Calculated properties

r2SCAN+SOC run on Mg4Ir2GeSi(11-20) slab [No. 187], thickness t = 8.4 Å (remark: doubtful: it includes the strain energy of another functional's geometry) finished: γ_surf = 1.36 J/m^2
r2SCAN+D3(BJ) run on GeHfO3(11-20) slab [No. 160], thickness t = 5.8 Å finished: γ_surf = 0.89 J/m^2
WC run on RhAl8(100) slab [No. 139], thickness t = 16.8 Å (remark: doubtful: it includes the strain energy of another functional's geometry) finished: γ_surf = 1.21 J/m^2
SevenNet-0 (machine-learned potential) run on Cs2IrFCl5(100) slab [No. 107], thickness t = 3.6 Å finished: γ_surf = 0.12 J/m^2
N12 run on YPtAg2 [I4/mmm], (100) surface, 4.0 Å film (remark: doubtful: it includes the strain energy of another functional's geometry) finished: γ_surf = 1.34 J/m^2
r²SCAN run on LiNi2Si(110) slab [No. 225], thickness t = 9.7 Å finished: γ_surf = 1.39 J/m^2
HSE06 run on Pd4Au4Bi [I4/mmm], (110) surface, 12.3 Å film (remark: doubtful: it includes the strain energy of another functional's geometry) finished: γ_surf = 1.09 J/m^2
PBEsol run on Ta3Pd(100) slab [No. 65], thickness t = 10.3 Å finished: γ_surf = 2.83 J/m^2
PBEsol run on Ru2CoAl3(100) slab [No. 129], thickness t = 6.2 Å finished: γ_surf = 2.52 J/m^2
HSE06 run on Hf4CN3(10-10) slab [No. 164], thickness t = 5.5 Å (remark: doubtful: it includes the strain energy of another functional's geometry) finished: γ_surf = 2.41 J/m^2
PBEsol run on BaS3 [Aea2], (100) surface, 13.7 Å film finished: γ_surf = 0.29 J/m^2
r²SCAN run on HfSb2 [Pnnm], (010) surface, 11.2 Å film finished: γ_surf = 0.88 J/m^2
MS-PBEl run on Nb2CSb [R-3m], (11-20) surface, 6.5 Å film (remark: doubtful: it includes the strain energy of another functional's geometry) finished: γ_surf = 1.95 J/m^2
r2SCAN+SOC run on Ta3Pt4(110) slab [No. 139], thickness t = 7.1 Å (remark: doubtful: it includes the strain energy of another functional's geometry) finished: γ_surf = 2.01 J/m^2
SG4 run on NbRh(100) slab [No. 51], thickness t = 6.8 Å (remark: doubtful: it includes the strain energy of another functional's geometry) finished: γ_surf = 2.57 J/m^2
vdW-DF2 run on Sc3Rh2PdGa3 [P-62m], (10-10) surface, 6.2 Å film (remark: doubtful: it includes the strain energy of another functional's geometry) finished: γ_surf = 1.30 J/m^2
PBEsol run on Cs2Te3(100) slab [No. 71], thickness t = 6.6 Å finished: γ_surf = 0.42 J/m^2
vdW-DF3-opt2 run on VCoNi2Si5 [Imm2], (100) surface, 3.8 Å film (remark: doubtful: it includes the strain energy of another functional's geometry) finished: γ_surf = 1.88 J/m^2
PBEsol run on RhZn2Al6(10-10) slab [No. 189], thickness t = 18.4 Å finished: γ_surf = 1.05 J/m^2
r²SCAN run on LaAg2Zn(11-20) slab [No. 166], thickness t = 4.6 Å finished: γ_surf = 0.93 J/m^2
HSE06 run on K2CaBr4(100) slab [No. 12], thickness t = 12.2 Å finished: γ_surf = 0.13 J/m^2
SevenNet-l3i5 (machine-learned potential) run on Sc4TiIr5 [P4/mmm], (101) surface, 12.2 Å film finished: γ_surf = 1.88 J/m^2
PBEsol+D3(BJ) run on In2AlAs2Sb(100) slab [No. 119], thickness t = 10.8 Å (remark: doubtful: it includes the strain energy of another functional's geometry) finished: γ_surf = 0.79 J/m^2
PBEsol run on RhGa3 [P42/mnm], (100) surface, 9.7 Å film finished: γ_surf = 1.53 J/m^2
PBEsol run on Y2Ga2Se(11-20) slab [No. 166], thickness t = 8.2 Å finished: γ_surf = 1.30 J/m^2
optPBE-vdW run on Ca3Sc2HfAs6(010) slab [No. 12], thickness t = 17.7 Å (remark: doubtful: it includes the strain energy of another functional's geometry) finished: γ_surf = 0.90 J/m^2
r²SCAN run on Ti3PdAl2(100) slab [No. 65], thickness t = 5.7 Å finished: γ_surf = 1.90 J/m^2
HSE06 run on Ti6Ga2O(111) slab [No. 225], thickness t = 4.6 Å (remark: doubtful: it includes the strain energy of another functional's geometry) finished: γ_surf = 2.39 J/m^2
HSE06 run on La5AgIn4(110) slab [No. 123], thickness t = 10.4 Å (remark: doubtful: it includes the strain energy of another functional's geometry) finished: γ_surf = 0.76 J/m^2
HISS run on LaPtGe3 [I4mm], (100) surface, 9.0 Å film (remark: doubtful: it includes the strain energy of another functional's geometry) finished: γ_surf = 0.86 J/m^2
SG4 run on Ca2Zr3O8(100) slab [No. 12], thickness t = 10.5 Å (remark: doubtful: it includes the strain energy of another functional's geometry) finished: γ_surf = 0.67 J/m^2
HSE06 run on Y3ScC2Se2 [P3m1], (11-20) surface, 9.1 Å film finished: γ_surf = 1.38 J/m^2